r2SCAN meta-GGA gives Rb2ThIrO6 in R3 (remark: the magnetic order is undecided) a magnetic moment of 0.00 μB per atom.

r2SCAN meta-GGA gives Sr5V6O18 in Cmmm a magnetic moment of 0.00 μB per atom.

r²SCAN+rVV10 predicts that Fe3Co2Ir in P-3m1 has a magnetic moment of 2.33 μB per atom.

r2SCAN meta-GGA gives Ti3Nb2Mn5 in Cm a magnetic moment of 0.19 μB per atom.

r2SCAN meta-GGA gives Ca2Fe3RhAs4 in P42/mcm (remark: the magnetic order is undecided) a magnetic moment of 0.27 μB per atom.

r2SCAN meta-GGA predicts that YW4B in Cmcm has a magnetic moment of 0.00 μB per atom.

r²SCAN+rVV10 predicts that Y5Bi3 in P63/mcm (remark: the magnetic order is undecided) has a magnetic moment of 0.16 μB per atom.

r2SCAN meta-GGA predicts that TaNb7Mn16Sn8 in Pmm2 has a magnetic moment of 1.46 μB per atom.

r²SCAN+rVV10 predicts that HfRu2Se6 in P3m1 has a magnetic moment of 0.00 μB per atom.

r2SCAN meta-GGA predicts that LiAg4Fe3F14 in R-3m (remark: the magnetic order is undecided) has a magnetic moment of 0.23 μB per atom.

r²SCAN+rVV10 gives Rh2Al2Bi in I4/mmm a magnetic moment of 0.00 μB per atom.

r²SCAN+U predicts that Sr2TiF6 in Cmcm (remark: the magnetic order is undecided) has a magnetic moment of 0.22 μB per atom.

r2SCAN meta-GGA gives La2Cr2B3 in P-1 a magnetic moment of 0.03 μB per atom.

r²SCAN+rVV10 predicts that ZrAs2O5 in P21/c has a magnetic moment of 0.00 μB per atom.

r2SCAN meta-GGA gives MgGeO3 (magnesium metagermanate) in C2221 a magnetic moment of 0.00 μB per atom.

r2SCAN meta-GGA gives Y2BC2H in Pnma a magnetic moment of 0.00 μB per atom.